InGaSeTe (space group No. 187) | hybrid DFT (HSE06) | calculated Eg (direct) 0.966 eV
Al5P2As3 (space group I-4m2) | hybrid DFT (HSE06) | calculated Eg (direct) 2.288 eV
SbScAl2O6 (space group No. 146) | revPBE | calculated Eg (direct) 2.847 eV
Al2AsP (space group R3m) | PBEsol0 | calculated Eg (direct) 3.659 eV